Ba₃Mg₂As₄ (100) in No. 12 (top layer a half layer of Ba, then As) was studied in r2SCAN+rVV10, where its WF equals 1.70 eV.